Calculated properties

AuSn3 in Pm-3m was studied in r²SCAN, where its mean magnitude of the group velocity on the Fermi surface equals 10.21 10⁵ m/s.

Within rigid-ion Morse (force field), Cu2O in Pn-3m (+1% uniaxial strain along [001]) is found to have a wavenumber of the lowest-lying optical phonon at the Brillouin zone centre (negative if imaginary) of -35.20 cm^-1.